First-principles data

HSE06 hybrid DFT gives ZrRhPdAg [Pmmm] a DOS near E_F (about ±0.2 eV) of 0.160 states/eV per atom, a mean Fermi speed of 4.858 10⁵ m/s, a G_H of 79.03 GPa, a Young's modulus (Voigt–Reuss–Hill average) of 206.0 GPa, a Hill-averaged Poisson ratio of 0.303 and a polycrystalline longitudinal sound velocity of 5.170 km/s.
DFT (PBEsol) predicts that rock-salt ScS [Fm-3m] has a DOS near E_F (about ±0.2 eV) of 0.505 states/eV per atom and a mean Fermi speed of 7.559 10⁵ m/s.
bond-order (force field) gives Cd3Se2Te [P3m1] (+3% biaxial strain parallel to (0001)) (remark: without LO-TO splitting) a top zone-centre optical mode of 210 cm⁻¹.
PET-OMAD-S+D3(BJ) (machine-learned potential) gives CaGaH5 [F-43m] a softest optical mode frequency at q = 0 (negative if unstable) of -425.7 cm⁻¹.